crystal; method; segregation energy from the bulk [eV]; shift of the electron barrier [eV]
Si/amorphous Ti0.62Si0.38 interface (sample 2) with In in place of Si at site 3 of layer 2 (neighboring atoms: 1 Ti and 4 Si); HSE06 + SOC; -1.01; 0.219